dissociation of CoF2Cl into CoF2 and Cl in the gas phase by CCSD(T)//ωB97X-D3(BJ) (remark: not checked against measurements) → bond cleavage energy at 0 K 2.01 eV
gas-phase dissociation MgCp(SH) → MgCp + SH by PBE0-D3(BJ)//ωB97X-D3(BJ) (remark: not checked against measurements) → bond cleavage energy at 0 K 3.54 eV
the gas-phase dissociation nPrSH → nPr + SH, parent molecule: 1-propanethiol by r2SCAN-D4//ωB97X-D3(BJ) (remark: not checked against measurements) → bond cleavage energy at 0 K 2.90 eV
Cu(OH)2 → Cu(OH) + OH (gas phase) by r2SCAN-D4//ωB97X-D3(BJ) (remark: not checked against measurements; the double hybrid and the other functionals disagree) → bond cleavage energy at 0 K 3.45 eV
gas-phase dissociation SnH(NMe2) → Sn(NMe2) + H by r2SCAN-D4//ωB97X-D3(BJ) (remark: not checked against measurements) → bond cleavage energy at 0 K 2.65 eV
dissociation of TaOF into TaF and O in the gas phase by r2SCAN-D4//ωB97X-D3(BJ) (remark: not checked against measurements) → bond cleavage energy at 0 K 8.29 eV
dissociation of GeI2 into GeI and I in the gas phase by B2GP-PLYP-D3(BJ)//ωB97X-D3(BJ) (remark: not checked against measurements) → bond cleavage energy at 0 K 2.72 eV
CF3NO → CF3 + NO (gas phase), parent molecule: trifluoronitrosomethane by B2GP-PLYP-D3(BJ)//ωB97X-D3(BJ) (remark: not checked against measurements) → bond cleavage energy at 0 K 1.51 eV
the gas-phase dissociation NiCl2(py) → NiCl(py) + Cl, py: pyridine by B2GP-PLYP-D3(BJ)//ωB97X-D3(BJ) (remark: not checked against measurements) → bond cleavage energy at 0 K 2.84 eV
the gas-phase dissociation SiCl2(NEtMe) → SiCl2 + NEtMe by ωB97M-V//ωB97X-D3(BJ) (remark: not checked against measurements) → bond cleavage energy at 0 K 2.09 eV
dissociation of MoF4 into MoF3 and F in the gas phase by PBE0-D3(BJ)//ωB97X-D3(BJ) (remark: not checked against measurements) → bond cleavage energy at 0 K 4.44 eV
dissociation of CH3CHFCH3 into CH3CHFCH2 and H in the gas phase, parent molecule: 2-fluoropropane by CCSD(T)//ωB97X-D3(BJ) (remark: not checked against measurements) → bond cleavage energy at 0 K 4.37 eV
RuO(OH)2 → RuO(OH) + OH (gas phase) by ωB97M-V//ωB97X-D3(BJ) (remark: not checked against measurements; a ground state's spin is unsure) → bond cleavage energy at 0 K 3.27 eV
gas-phase dissociation V(vinyl)Cl3 → VCl3 + C2H3 by CCSD(T)//ωB97X-D3(BJ) (remark: not checked against measurements; some of this molecule's thresholds have a large triples correction) → bond cleavage energy at 0 K 2.32 eV
gas-phase dissociation SnCl4(py) → SnCl4 + pyridine, py: pyridine by r2SCAN-D4//ωB97X-D3(BJ) (remark: not checked against measurements) → bond cleavage energy at 0 K 0.71 eV
HfCl3(OH) → HfCl3 + OH (gas phase) by B2GP-PLYP-D3(BJ)//ωB97X-D3(BJ) (remark: not checked against measurements) → bond cleavage energy at 0 K 5.81 eV
gas-phase dissociation AlMe3(NHMe2) → AlMe2(NHMe2) + CH3 by ωB97M-V//ωB97X-D3(BJ) (remark: not checked against measurements) → bond cleavage energy at 0 K 3.83 eV
the gas-phase dissociation CrOF4 → CrOF3 + F by B2GP-PLYP-D3(BJ)//ωB97X-D3(BJ) (remark: not checked against measurements; the double hybrid and the other functionals disagree; spin-contaminated) → bond cleavage energy at 0 K 4.04 eV
the gas-phase dissociation GaCl3(AsH3) → GaCl2(AsH3) + Cl by r2SCAN-D4//ωB97X-D3(BJ) (remark: not checked against measurements) → bond cleavage energy at 0 K 4.23 eV
reaction Zn(CF3)(g) → Zn(g) + CF3(g) by CCSD(T)//ωB97X-D3(BJ) (remark: not checked against measurements) → bond cleavage energy at 0 K 0.76 eV
gas-phase dissociation SeCl(OiPr) → SeCl + OiPr by B2GP-PLYP-D3(BJ)//ωB97X-D3(BJ) (remark: not checked against measurements) → bond cleavage energy at 0 K 2.44 eV
the gas-phase dissociation Co(NMe2)2 → Co(NMe2) + NMe2 by r2SCAN-D4//ωB97X-D3(BJ) (remark: not checked against measurements; a ground state's spin is unsure) → bond cleavage energy at 0 K 2.91 eV
the gas-phase dissociation SnF3I → SnF2I + F by ωB97M-V//ωB97X-D3(BJ) (remark: not checked against measurements) → bond cleavage energy at 0 K 4.51 eV
the gas-phase dissociation AlBrI → AlI + Br by PBE0-D3(BJ)//ωB97X-D3(BJ) (remark: not checked against measurements) → bond cleavage energy at 0 K 2.56 eV
CH2OH → CH2 + OH (gas phase), parent molecule: hydroxymethyl radical by ωB97M-V//ωB97X-D3(BJ) (remark: not checked against measurements) → bond cleavage energy at 0 K 4.56 eV
gas-phase dissociation BMe2(AsH3) → BMe(AsH3) + CH3 by ωB97M-V//ωB97X-D3(BJ) (remark: not checked against measurements; a ground state's spin is unsure; the neutral has a lower form) → bond cleavage energy at 0 K 3.53 eV
gas-phase dissociation SiCl(OMe) → Si(OMe) + Cl by B2GP-PLYP-D3(BJ)//ωB97X-D3(BJ) (remark: not checked against measurements) → bond cleavage energy at 0 K 4.59 eV
gas-phase dissociation C5F10O → i-C3F7 + CF3CO, parent molecule: perfluoro(3-methyl-2-butanone) by PBE0-D3(BJ)//ωB97X-D3(BJ) (remark: not checked against measurements) → bond cleavage energy at 0 K 3.08 eV
dissociation of CClBr into CBr and Cl in the gas phase by PBE0-D3(BJ)//ωB97X-D3(BJ) (remark: not checked against measurements) → bond cleavage energy at 0 K 3.43 eV
the gas-phase dissociation HfMe(NMe2)2 → HfMe(NMe2) + NMe2 by PBE0-D3(BJ)//ωB97X-D3(BJ) (remark: not checked against measurements; the spin-orbit correction may lower a closed shell slightly too much) → bond cleavage energy at 0 K 3.91 eV
dissociation of WF3Cl3 into WF3Cl2 and Cl in the gas phase by PBE0-D3(BJ)//ωB97X-D3(BJ) (remark: not checked against measurements) → bond cleavage energy at 0 K 2.68 eV
gas-phase dissociation Nb(NtBu)(NEt2)3 → Nb(NEt2)3 + NtBu by r2SCAN-D4//ωB97X-D3(BJ) (remark: not checked against measurements) → bond cleavage energy at 0 K 5.52 eV